Computed values

With ωB97X-D3(BJ), we obtain for the transition structure for formation of ScBr$_{2}$F and SiBrF$_{3}$ via gas-phase ligand exchange of ScBr$_{3}$ with SiF$_{4}$ (on the S = 0 spin surface) a bond-breaking Sc···Br distance of 2.55 Å, a Mayer bond order (MBO) of the Sc–Br bond being broken of 0.66, a bond-breaking Si···F distance of 1.76 Å, a Mayer bond order (MBO) of the Si–F bond being broken of 0.70, a length of the developing scandium–fluorine bond of 2.04 Å and a Mayer bond order of the forming Sc-F bond of 0.34.
Calculations on the transition structure for formation of ScBr$_{2}$Cl and SiBrCl$_{3}$ via gas-phase ligand exchange of ScBr$_{3}$ with SiCl$_{4}$ (on the S = 0 spin surface) with ωB97X-D3(BJ) yield a bond-breaking Sc···Br distance of 2.56 Å, a Mayer bond order (MBO) of the Sc–Br bond being broken of 0.63, a bond-breaking Si···Cl distance of 2.34 Å, a Mayer bond order (MBO) of the Si–Cl bond being broken of 0.67, a length of the developing scandium–chlorine bond of 2.44 Å and a Mayer bond order of the forming Sc-Cl bond of 0.60.